monoclinic Na3GaS3 (P2_1/c, #14); r2SCAN meta-GGA; formation enthalpy -1.2 eV atom⁻¹
monoclinic Tl2GeTe3 (P2_1/c, #14); r2SCAN+rVV10; volume 32 A^3/atom
monoclinic Tl2HfBr6 (P2_1/c, #14); r2SCAN+rVV10; formation enthalpy -1.4 eV atom⁻¹
orthorhombic LiAsO3 (Pnna, #52); r2SCANh; calculated energy band gap 4.4 eV
cubic Fe7Ga (Fm-3m, #225); r2SCAN meta-GGA; highest magnetic moment on any atom 2.98 μ_B; μ_0M_s 2.26 T; magnitude of the spin polarisation P at the Fermi energy 64 %; energy of the lowest non-ferromagnetic order relative to the ferromagnetic state 134 meV per magnetic atom
orthorhombic Ti5VGe2B (Amm2, #38); r2SCAN meta-GGA; formation enthalpy -0.7 eV atom⁻¹
monoclinic Li3Cr2O5 (C2/m, #12); r2SCAN+U; total magnetic moment per atom 0.0 μB/atom
monoclinic NaTiV2O6 (C2/m, #12); r2SCAN+U; calculated E_g (direct) 0.70 eV